With HSE06 + spin-orbit coupling, we obtain for Y₄C₇ in #14 an intrinsic conductivity per unit relaxation time (σ/τ) along the best-conducting principal axis at T = 600 K of 8.5e-05 ×10¹⁸ per Ω m s, an intrinsic conductivity per unit relaxation time (σ/τ) along the best-conducting principal axis at T = 900 K of 0.0080 ×10¹⁸ per Ω m s, a second-highest principal conductivity over scattering time at 600 K without doping of 6.6e-05 ×10¹⁸ per Ω m s, a second-highest principal conductivity over scattering time at 900 K without doping of 0.0053 ×10¹⁸ per Ω m s, an undoped conductivity-to-relaxation-time ratio in the third most conductive principal direction at 600 K of 5.6e-05 ×10¹⁸ per Ω m s and an undoped conductivity-to-relaxation-time ratio in the third most conductive principal direction at 900 K of 0.0046 ×10¹⁸ per Ω m s.

Calculations on β-V₂N with r²SCAN yield an enthalpy of formation of -1.09 eV atom⁻¹. When it is measured, the formation enthalpy is -264.5 kJ/mol (298 K).

Calculations on CaLaF5 in C2/c with HSE yield an optical dielectric constant of 2.36, an optical refractive index of 1.54, an optical anisotropy Δn of 0.035, a reflectance R (hν < E_g) of 0.045 and an electronic polarizability of 7.37 Å³ per formula unit.

Calculations on Li2Ba2US5 in C2/m (at 600 K) with r²SCAN yield a phonon frequency at which cumulative κ_lat reaches 50% of the total of 40 1/cm and a phonon frequency at which cumulative κ_lat reaches 90% of the total of 103 1/cm.